DFT results

With HSE06, we obtain for Na2HgSiS2Se2 (space group C2) a theoretical band gap of 1.9 eV.

With PET-OMat-S (machine-learned potential), we obtain for Na2HfBr2I4 (space group #12) an atomic volume of 42 Å^3/atom.